With r²SCAN, we obtain for orthorhombic titanium molybdenum boride (TiMo₃B₄) (Amm2, no. 38) a number of electrons in occupied 3d states per Ti atom of 2.9, a normalized first moment of the occupied Ti 3d projected density of states about EF of -2.76 eV, a number of electrons in occupied 4d states per Mo atom of 5.1, a normalized first moment of the occupied Mo 4d projected density of states about EF of -3.62 eV, a number of electrons in occupied 2p states per B atom of 2.5 and a normalized first moment of the occupied B 2p projected density of states about EF of -5.02 eV.